Computed values

BiIn2Sb (No. 11), +1.5% biaxial strain in (100), no Poisson relaxation
functional: DFT-r2SCAN
remark: doubtful: it relaxed to a cell whose proportions differ from the given one's by over 8%
DOS within ~0.2 eV of E_F: 0.313 states/eV per atom
E_strained − E_unstrained: 3.564 meV per atom
avg. in-plane stress (+ = tension): 1.110 GPa